- scission of Si3H8* into SiH3SiH2* and SiH3* on Si-terminated MoSi2 (112) in its tetragonal form, precovered with 8.1 Cl atoms per nm², 1.24 nm² surface supercell: harmonic transition-state theory on rev-vdW-DF2 (remark: this method missed its lab check on clean surfaces' barriers; the surface itself rearranges; the layer rearranges into a higher form than its reference, and a lower one may exist; the layer has a lower arrangement that the search missed; may include a further rebuilding of the surface; DFT didn't follow the whole path) log10 of the site-normalized backward rate constant in s⁻¹ at unit coverages, 300 °C -3.5
- reaction Ru(CH3C(CH2)CC(CH2)CH3)(dmpd)* → Ru(dmpd)* + CH3C(CH2)CC(CH2)CH3* on Ru(10-11), dmpd: 2,4-dimethylpentadienyl: harmonic transition-state theory on r2SCAN+rVV10//rev-vdW-DF2 (remark: the same calculation in rev-vdW-DF2 missed its lab check on barriers) log10 of the site-normalized backward rate constant in s⁻¹ at unit coverages, 300 °C 0.9
- Al(acac)(CH3)2* dissociating to Al(acac)(CH3)* + CH3* at Pt(111), acac: acetylacetonate: harmonic transition-state theory on RPBE//rev-vdW-DF2 log10 of the site-normalized backward rate constant in s⁻¹ at unit coverages, 300 °C -3.4, log10 of the reaction probability per gas-surface collision at 300 °C -13.7
- the reaction CH3CH2OH* → CH3CH2O* + H* on Mo(110) precovered with 4.5 N(CH3)2 per nm², 1.12 nm² cell: harmonic transition-state theory on RPBE//rev-vdW-DF2 (remark: the layer rearranges into a higher form than its reference, and a lower one may exist) log10 of the site-normalized backward rate constant in s⁻¹ at unit coverages, 300 °C 1.9
- reaction HI* → H* + I* on Ir(111) precovered with 1.9 (MeCp) per nm², 1.61 nm² surface supercell: harmonic transition-state theory on RPBE//rev-vdW-DF2 (remark: the saddle is mainly another motion than the bond's breaking) log10 of the site-normalized backward rate constant in s⁻¹ at unit coverages, 300 °C -2.5
- SiH3Cl* → SiH2Cl* + H* step on Co/Si-terminated CoSi(100) carrying 1.3 preadsorbed N,N'-diisopropylacetamidinate (iPr-amd) ligands per nm², 1.56 nm² cell, iPr-amd: N,N'-diisopropylacetamidinate: harmonic transition-state theory on r2SCAN+rVV10//rev-vdW-DF2 (remark: the same calculation in rev-vdW-DF2 missed its lab check on clean surfaces' barriers; the slab's lower magnetic state isn't used) log10 of the site-normalized backward rate constant in s⁻¹ at unit coverages, 300 °C 7.2, base-10 logarithm of the reaction probability per incident gas molecule at 300 °C, if not blocked by the layer 0.0
- elementary step Al(CH3)3* ⟶ Al(CH3)2* + CH3* on RuAl(100) (Al termination) precovered with 11.2 CO/nm², 1.07 nm² surface supercell: harmonic transition-state theory on optB88-vdW//rev-vdW-DF2 (remark: the same calculation in rev-vdW-DF2 missed its lab check on clean surfaces' barriers; the layer rearranges into a higher form than its reference, and a lower one may exist; an adsorbed state may be short-lived; the surface itself rearranges; the path may rise further; only an estimate, as no saddle converged) log10 of the site-normalized backward rate constant in s⁻¹ at unit coverages, 300 °C -8.3
- Cl loss from SiH3Cl* to give SiH3* and Cl* on the Si-terminated (10-12) facet of TaSi2 already carrying 7.9 Br adatoms per nm², 1.53 nm² surface supercell: harmonic transition-state theory on rev-vdW-DF2 (remark: this method missed its lab check on clean surfaces' barriers; the surface itself rearranges; the layer rearranges into a lower form than its reference; an adsorbed state may be short-lived; the layer has a lower arrangement that the search missed; the layer rearranges into a higher form than its reference, and a lower one may exist; may include a further rebuilding of the surface) log10 of the site-normalized backward rate constant in s⁻¹ at unit coverages, 300 °C 7.1
- the reaction H2* → 2 H* on Rh(111) precovered with 1.9 hfac per nm², 1.57 nm² cell, hfac: hexafluoroacetylacetonate: harmonic transition-state theory on optB88-vdW//rev-vdW-DF2 (remark: the same calculation in rev-vdW-DF2 missed its lab check on clean surfaces' barriers) log10 of the site-normalized backward rate constant in s⁻¹ at unit coverages, 300 °C 9.8, base-10 logarithm of the reaction probability per incident gas molecule at 300 °C, if not blocked by the layer 0.0
- Co(CO)2* dissociation into Co(CO)* and CO* on Co(0001): harmonic transition-state theory on RPBE//rev-vdW-DF2 (remark: a ligand is bound by another atom than usual) log10 of the site-normalized backward rate constant in s⁻¹ at unit coverages, 300 °C 11.7
- the reaction Si3H8* → SiH3SiHSiH3* + H* on Ni/Si-terminated NiSi(111) precovered with 6.9 Cl per nm², 1.16 nm² cell: harmonic transition-state theory on RPBE//rev-vdW-DF2 (remark: the layer rearranges into a higher form than its reference, and a lower one may exist; no saddle was found on the path) log10 of the site-normalized backward rate constant in s⁻¹ at unit coverages, 300 °C 5.9
- decomposition of surface-bound SiH2I2 to surface-bound SiH2I and I on Si-terminated IrSi(011) (b < a < c) bearing an Ir precoverage of 19.1 per nm², 1.57 nm² surface supercell: harmonic transition-state theory on RPBE//rev-vdW-DF2 (remark: the surface itself rearranges; an adsorbed state may be short-lived; the saddle is mainly another motion than the bond's breaking) log10 of the site-normalized backward rate constant in s⁻¹ at unit coverages, 300 °C -6.2
- AlI3* → AlI2* + I* on Al/Rh-terminated RhAl(110): harmonic transition-state theory on r2SCAN+rVV10//rev-vdW-DF2 (remark: the same calculation in rev-vdW-DF2 missed its lab check on barriers; a pose with a barely broken bond is lower; it probably has a faster way to split; no saddle, as the path falls straight to the products) log10 of the site-normalized backward rate constant in s⁻¹ at unit coverages, 300 °C 9.5
- Al(N(CH3)2)2* + Ti(CH3)Cl3* → Al(N(CH3)2)2Cl* + Ti(CH3)Cl2* on the Al-terminated Al3Ti(110) surface: harmonic transition-state theory on r2SCAN+rVV10//rev-vdW-DF2 (remark: the same calculation in rev-vdW-DF2 missed its lab check on barriers; may include the slab's own magnetism) log10 of the site-normalized backward rate constant in s⁻¹ at unit coverages, 300 °C 5.8
- the reaction Cu(dmap)2* → Cu(dmap)* + dmap* on Al-terminated θ-CuAl2(001), dmap: 1-dimethylamino-2-propoxide: harmonic transition-state theory on rev-vdW-DF2 (remark: this method missed its lab check on barriers) log10 of the site-normalized backward rate constant in s⁻¹ at unit coverages, 300 °C 2.3, log10 of the reaction probability per gas-surface collision at 300 °C 0.0
- reaction SiHCl3* → SiHCl2* + Cl* on Si-terminated MnP-type RhSi(011) (axes b < a < c) precovered with 20.2 Rh per nm², 1.58 nm² surface supercell: harmonic transition-state theory on RPBE//rev-vdW-DF2 (remark: the saddle is mainly another motion than the bond's breaking) log10 of the site-normalized backward rate constant in s⁻¹ at unit coverages, 300 °C -11.1, log10 of the reaction probability per gas-surface collision at 300 °C -9.5